Simulation summary

When WB (Cmcm) is measured, the Young's modulus is 608 GPa (β, orthorhombic Bf CrB-type). Within DFT-r2SCAN, β-tungsten monoboride is found to have a modulus of elasticity in shear of 209 GPa and a Young's modulus E of 525 GPa. Mg2MnGa3 (Cmcm) was studied in DFT-r2SCAN, where its modulus of elasticity in shear equals 41 GPa and its Young's modulus E equals 102 GPa. Within DFT-r2SCAN, Sc2MgO (P6_3/mmc) is found to have a modulus of elasticity in shear of 45 GPa and a Young's modulus E of 114 GPa. SrCuMg14O16 (Pmmm) was studied in r²SCAN+U, where its modulus of elasticity in shear equals 112 GPa and its Young's modulus E equals 270 GPa.